When Li2CdW2O8 (No. 2) is calculated with HSE06, the calculated band gap is 4.64 eV.
When C12H32Br2NiO4S6 (P-1) is calculated with HSE06, the calculated band gap is 3.58 eV.
When Cs2Cu5Se4 (No. 63) is calculated with HSE06, the calculated band gap is 0.00 eV.
We ran r²SCAN on SrPt3Ga4 (No. 123) and found that its calculated band gap is 0.00 eV.
We ran r2SCAN+U on Fe4OF6 (P42/nmc) and found that its calculated band gap is 2.42 eV.
We ran GW (G0W0 from r2SCAN) on La6WO12 (R-3) and found that its calculated band gap is 5.06 eV.
We ran HSE06 on Ca3Y2Sb3O14 (C2/m) and found that its calculated band gap is 0.00 eV.
We ran r2SCAN+rVV10 on Tl3Tm3PaS8 (R-3m) (remark: 4f levels left out) and found that its calculated band gap is 0.61 eV.